Computed values

Compound & Symmetry & Case & Functional & Mean atomic volume [Å3/atom] \\
\hline
intermetallic YNi₃Cu₂ & #191 & -0.75% biaxial strain in the (0001) plane & r2SCAN+rVV10 & 13.4 \\